DFT results

the Zn5Ag4Hf (110) surface (P4/mmm) (8.7-Å-thick slab) was studied in DFT-r2SCAN, where its electron work function equals 4.39 eV.